Simulation summary

Within PBEsol on r2SCAN geometries, 1/2[1$\bar{1}$0](111) slip in ZrN (Fm$\bar{3}$m) (remark: not checked against measurements) is found to have an unstable stacking fault energy γ$_{usf}$ with in-plane relaxation also allowed of 1609 mJ/m².
Within HSE06 on r2SCAN geometries, slip by 1/2[1-10] on (111) in ZnSe (F-43m) (in the shuffle set, with 2×10²⁰ free holes per cm³) (remark: not checked against measurements) is found to have an unstable stacking-fault energy, relaxed only along the normal of 830 mJ/m².
Within r2SCAN, 1/6[11$\bar{2}$](111) slip in Si (Fd$\bar{3}$m) (glide set, 3% tensile strain normal to the slip plane, including the work done against the constant normal stress) (remark: not checked against measurements) is found to have an unstable stacking-fault energy, relaxed only along the normal of 1763 mJ/m², a u$_{max}$/u$_{slip}$ on the γ-line, with relaxation only perpendicular to the slip plane of 0.5, a τ$_{max}$ (relaxed only along the normal) of 26.41 GPa and a γ-surface energy at the full slip vector, atoms relaxed only perpendicular to the slip plane of 34.3 mJ/m².
1/2[1$\bar{1}$0](111) slip in GaP (F$\bar{4}$3m) (shuffle plane, p-type with a carrier density of 2×10²⁰ cm⁻³) was studied in r2SCAN (remark: not checked against measurements), where its unstable stacking fault energy γ$_{usf}$ with in-plane relaxation also allowed equals 1463 mJ/m² and its position of the unstable stacking fault as a fraction of the slip vector (normal and lateral relaxation) equals 0.5.
1/2[1$\bar{1}$0](111) slip in AlSb (F$\bar{4}$3m) (shuffle set, n = 2×10²⁰ cm⁻³) was studied in PBEsol on r2SCAN geometries (remark: not checked against measurements), where its unstable stacking-fault energy, relaxed only along the normal equals 767 mJ/m².
Within PBEsol on r2SCAN geometries, 1/3[$\bar{1}$2$\bar{1}$0](10$\bar{1}$0) slip in SiC (P6$_3$mc) (interlayer distance across the slip plane: 1.78 Å) (remark: not checked against measurements) is found to have an unstable stacking-fault energy, relaxed only along the normal of 3847 mJ/m².
Within r2SCAN, 1/3[$\bar{1}$2$\bar{1}$0](10$\bar{1}$0) slip in ZnO (P6$_3$mc) (narrowly spaced planes, interplanar spacing 0.93 Å) (remark: not checked against measurements) is found to have an unstable stacking-fault energy, relaxed only along the normal of 1655 mJ/m², a u$_{max}$/u$_{slip}$ on the γ-line, with relaxation only perpendicular to the slip plane of 0.5 and a τ$_{max}$ (relaxed only along the normal) of 25.41 GPa.
1/3[$\bar{1}$2$\bar{1}$0](10$\bar{1}$0) slip in ZnS (P6$_3$mc) (narrowly spaced planes, interplanar spacing 1.10 Å) was studied in HSE06 on r2SCAN geometries (remark: not checked against measurements), where its unstable stacking-fault energy, relaxed only along the normal equals 1153 mJ/m².
Within r2SCAN, 1/2[110](001) slip in NiSi$_2$ (Fm$\bar{3}$m) (interlayer distance across the slip plane: 1.35 Å) (remark: not checked against measurements) is found to have an unstable stacking-fault energy, relaxed only along the normal of 1911 mJ/m², a u$_{max}$/u$_{slip}$ on the γ-line, with relaxation only perpendicular to the slip plane of 0.5 and a τ$_{max}$ (relaxed only along the normal) of 18.65 GPa.
1/6[11$\bar{2}$](111) slip in CdTe (F$\bar{4}$3m) (glide set, ε$_{xx}$ = ε$_{yy}$ = −2% with z along the slip-plane normal) was studied in HSE06 on r2SCAN geometries (remark: not checked against measurements), where its unstable stacking-fault energy, relaxed only along the normal equals 531 mJ/m² and its γ-surface energy at the full slip vector, atoms relaxed only perpendicular to the slip plane equals 9.6 mJ/m².
Slip on (101) with slip vector [010] in PdSi (Pnma) (spacing of the two atomic layers either side of the cut: 1.55 Å, lattice constants in the order b < a < c) was studied in r2SCAN (remark: not checked against measurements), where its unstable stacking-fault energy, relaxed only along the normal equals 1041 mJ/m², its u$_{max}$/u$_{slip}$ on the γ-line, with relaxation only perpendicular to the slip plane equals 0.5 and its τ$_{max}$ (relaxed only along the normal) equals 9.55 GPa.
1/3[$\bar{1}$2$\bar{1}$0](10$\bar{1}$0) slip in AlN (P6$_3$mc) (narrowly spaced planes, interplanar spacing 0.90 Å) was studied in LDA on r2SCAN geometries (remark: not checked against measurements), where its unstable stacking-fault energy, relaxed only along the normal equals 4239 mJ/m².
Within r2SCAN, 1/2[1$\bar{1}$1](110) slip in Nb (Im$\bar{3}$m) (ε$_∥$ = −2% (biaxial, in-plane, tension positive)) (remark: not checked against measurements) is found to have an unstable stacking-fault energy, relaxed only along the normal of 641 mJ/m², a u$_{max}$/u$_{slip}$ on the γ-line, with relaxation only perpendicular to the slip plane of 0.5 and a τ$_{max}$ (relaxed only along the normal) of 7.76 GPa.
Within r2SCAN, 1/2[1$\bar{1}$0](111) slip in BeTe (F$\bar{4}$3m) (cut through the narrowly spaced double layer, i.e. the glide set) (remark: not checked against measurements) is found to have an unstable stacking-fault energy, relaxed only along the normal of 2668 mJ/m², a u$_{max}$/u$_{slip}$ on the γ-line, with relaxation only perpendicular to the slip plane of 0.5 and a τ$_{max}$ (relaxed only along the normal) of 23.93 GPa.
1/3[$\bar{1}$2$\bar{1}$0](10$\bar{1}$0) slip in BeO (P6$_3$mc) (interplanar spacing at the slip plane 1.55 Å, 2% biaxial compressive strain in the slip plane) was studied in LDA on r2SCAN geometries (remark: not checked against measurements), where its unstable stacking-fault energy, relaxed only along the normal equals 2614 mJ/m².
Within RPBE on r2SCAN geometries, 1/3[1$\bar{1}$00](0001) slip in Ru (P6$_3$/mmc) (biaxially stretched by 2% in the plane) (remark: not checked against measurements) is found to have an unstable stacking-fault energy, relaxed only along the normal of 926 mJ/m² and a γ-surface energy at the full slip vector, atoms relaxed only perpendicular to the slip plane of 647 mJ/m².